Calculated properties

IrRhAl6 (C2/m) by GGA-PBEsol -> mean density of states in a window of roughly ±0.4 eV centred on E_F 0.226 states/eV per atom, mixing energy relative to IrAl₃ and RhAl₃ in the P63/mmc structure 2.429 meV/atom
YRh6Si4 (P-6m2), Pt substituting for Rh (4-fold site), 1 in 18 by OFR2 -> mean density of states in a window of roughly ±0.4 eV centred on E_F 0.371 states/eV per atom